Compound, Symmetry, Case, Theory, Remark, Result, observed
orthorhombic Ni₂Si (dinickel silicide), #62, "(001) surface plane, outer planes as cut: Ni/Ni/Si/Ni at depths of 0.0/0.7/1.3/1.7 Å, axes: 5.0 × 3.7 × 7.0 Å", RPBE//rev-vdW-DF2, not checked against measurements, work function φ 4.5 eV, Ni2Si (Pnma): work function = 4.94 eV
WSi₂ (tungsten silicide), -, "(2 1 3̄) facet, C11b structure, unreconstructed, vicinal to (110)", LDA on rescaled PBEsol geometries, not checked against measurements, work function φ 4.5 eV, -
tetragonal Mo₅Si₃ (pentamolybdenum trisilicide), #140, "(101) surface plane, outer planes as cut: Mo/MoSi/Mo/Si at depths of 0.0/0.1/0.2/0.5 Å, axes: 9.7 × 9.7 × 4.9 Å", rev-vdW-DF2, not checked against measurements, work function φ 4.4 eV, -
one layer of pseudomorphic Ag on W(110), -, -, r2SCAN+rVV10, the clean slab's structure differs between functionals; the added element's arrangement is assumed, work function φ 4.5 eV, -
cubic RuSi (ruthenium monosilicide), #221, "(100) surface plane, outer planes as cut: Ru/Si/Ru/Si at depths of 0.0/1.5/2.9/4.4 Å", optB88-vdW//rev-vdW-DF2, not checked against measurements, work function φ 4.7 eV, -
(100) facet of Cu, -, -, GGA-PBEsol, -, work function φ 4.6 eV, -
orthorhombic Rh₂Si (rhodium silicide), #62, "(111) surface plane, outer planes as cut: Rh/Si/Si/Rh at depths of 0.0/0.6/0.8/0.9 Å, axes: 5.5 × 3.9 × 7.4 Å", r2SCAN+rVV10//rev-vdW-DF2, not checked against measurements, work function φ 4.5 eV, -
tetragonal CuAl₂ (copper dialuminide), #140, "(211) surface plane, outer planes as cut: Cu/Al/Al/Al at depths of 0.0/0.2/0.5/0.7 Å, axes: 6.0 × 6.0 × 4.9 Å", optB88-vdW//rev-vdW-DF2, not checked against measurements, work function φ 4.3 eV, -
(310)-oriented monoclinic intermetallic CuAl surface, #12, "outer planes as cut: Cu/Al/Cu/Cu at depths of 0.0/0.3/0.6/0.8 Å, axes: 12.1 × 4.1 × 6.9 Å", optB88-vdW//rev-vdW-DF2, not checked against measurements, work function φ 4.7 eV, -
Co(0001) with a top layer of composition Co0.75Zn0.25, -, -, r2SCAN+rVV10, the added element's arrangement is assumed, work function φ 4.9 eV, -
hexagonal NbSi₂ (niobium disilicide), #181, "(101̄2) surface plane, outer planes as cut: NbSi/Si/Si/Si at depths of 0.0/0.4/0.8/0.9 Å", r2SCAN+rVV10//rev-vdW-DF2, not checked against measurements; the surface reconstructs far from this termination, work function φ 4.0 eV, NbSi2 (P6222): work function = 4.18 eV (298 K)
Rh(111) with a top layer of composition Rh0.75Au0.25, -, -, r2SCAN+rVV10, the slab's magnetism may be an artefact; the added element's arrangement is assumed, work function φ 5.3 eV, -
Ta(110) with a 1 ML pseudomorphic Ti cap, -, -, GGA-PBEsol, the added element's arrangement is assumed, work function φ 4.1 eV, -
TiSi2, Fddd, "(113) surface, outer planes as cut: Si/Si/Si/Si at depths of 0.0/0.6/0.8/1.4 Å, axes: 4.8 × 8.3 × 8.5 Å", rev-vdW-DF2, not checked against measurements, work function φ 5.0 eV, TiSi2 (Fddd): work function = 4 eV (approximate mid-value of reported values)
Ru(0001) with a top layer of composition Ru0.75Mn0.25, -, -, GGA-PBEsol, the added element's arrangement is assumed, work function φ 5.0 eV, -
cubic NiAl (nickel monoaluminide), #221, "(6 1̄ 1) facet, unreconstructed, vicinal to Al-ended (100), second lowest-energy edge termination in PBEsol at midway chemical potentials, whose least coordinated atom is Al with 6 neighbours, stoichiometric", r2SCAN+rVV10 on rescaled PBEsol geometries, not checked against measurements, work function φ 4.0 eV, -
bare TaC(100), -, -, rev-vdW-DF2, -, work function φ 3.9 eV, -
tetragonal Pt₂Si (diplatinum silicide), #139, "(110) surface plane, outer planes as cut: Si/Pt2/Si/Pt2 at depths of 0.0/1.4/2.8/4.2 Å, axes: 4.0 × 4.0 × 6.0 Å", r2SCAN+rVV10//rev-vdW-DF2, not checked against measurements, work function φ 4.5 eV, Pt2Si (I4/mmm): work function = 5.6 eV
VSi2, P6222, "(11-22) surface, outer planes as cut: VSi2/Si/VSi/VSi2 at depths of 0.0/1.2/1.3/1.6 Å", rev-vdW-DF2, not checked against measurements, work function φ 4.6 eV, VSi2 (P6222): work function = 3.2 eV (298 K)
RuAl, Pm-3m, "(6 -1 1) surface, unreconstructed, vicinal to Al-ended (100), lowest-energy edge termination in PBEsol at midway chemical potentials, whose least coordinated atom is Al with 6 neighbours, stoichiometric", RPBE on rescaled PBEsol geometries, not checked against measurements, work function φ 3.6 eV, -
CoSi₂ (cobalt disilicide), -, "(112) surface plane, fluorite-type, no reconstruction, stoichiometric stepped surface with (111) terraces ending in a full Si-Co-Si layer, edge termination ranked second in stability by PBEsol at the midpoint of the chemical potential range, minimum coordination number 5 (on Si)", RPBE on rescaled PBEsol geometries, not checked against measurements, work function φ 4.7 eV, -
hexagonal Ti (titanium), #194, "(0001) surface plane, unreconstructed surface", RPBE on rescaled PBEsol geometries, not checked against measurements, work function φ 4.3 eV, "Ti (hcp, P63/mmc): work function = 4.45 eV ((0001) face)"
TiN, Fm-3m, "(100) surface, unreconstructed", LDA on rescaled PBEsol geometries, not checked against measurements, work function φ 3.3 eV, TiN (Fm-3m): work function = 3.74 eV
cubic MgAl₂O₄ (magnesium aluminium oxide), #227, "(311) surface plane, spinel structure, 14.6 Å slab, relaxed in the 1×1 cell, a cut that shares one atomic plane's atoms between the two sides, with O outermost on both sides", r²SCAN, may depend on the slab's thickness, work function φ (the lower of its 2 distinct values) 2.5 eV; work function φ (the higher of its 2 distinct values) 6.7 eV, -
Al3Ta, I4/mmm, "(211) surface, outer planes as cut: Al/Ta/Al/Al at depths of 0.0/0.4/0.8/1.3 Å, axes: 3.8 × 3.8 × 8.6 Å", r2SCAN+rVV10//rev-vdW-DF2, not checked against measurements, work function φ 4.0 eV, "Al3Ta (phase not stated): work function = 3 eV (1500 K, approximate)"
Mo(110) with a 1 ML pseudomorphic Ru cap, -, -, RPBE, the added element's arrangement is assumed, work function φ 4.3 eV, -
MoSi₂ (moly disilicide), -, "(2 2 1̄) facet, C11b structure, unreconstructed, vicinal to (110), lowest-energy edge termination in PBEsol at midway chemical potentials, whose least coordinated atom is Si with 5 neighbours, with 1 more Si atom per period than the crystal and its terraces would have", GGA-PBEsol, not checked against measurements, work function φ 4.3 eV, -
WAl5, P6322, "(10-12) surface, outer planes as cut: Al2/Al2/Al2/AlW at depths of 0.0/0.5/1.0/1.5 Å", RPBE//rev-vdW-DF2, not checked against measurements, work function φ 4.4 eV, -
PtAl2, Fm-3m, "(221) surface, outer planes as cut: Pt/Al2/Pt/Al2 at depths of 0.0/0.5/1.0/1.5 Å", optB88-vdW//rev-vdW-DF2, not checked against measurements, work function φ 4.5 eV, -
PdAl, P213, "(110) surface, outer planes as cut: Pd/AlPd/Al/Al at depths of 0.0/0.7/1.4/1.8 Å", r2SCAN+rVV10//rev-vdW-DF2, not checked against measurements, work function φ 4.6 eV, -
cubic Mo₃Si (trimolybdenum silicide), #223, "(211) surface plane, outer planes as cut: Mo2/Mo2Si2/Mo2/Mo2 at depths of 0.0/0.5/1.0/2.0 Å", RPBE//rev-vdW-DF2, not checked against measurements, work function φ 4.1 eV, -
ScSi, Cmcm, "(131) surface, outer planes as cut: Si2/Sc/Sc/Si2 at depths of 0.0/0.4/1.7/2.1 Å, axes: 4.0 × 9.9 × 3.7 Å", r2SCAN+rVV10//rev-vdW-DF2, not checked against measurements, work function φ 4.5 eV, -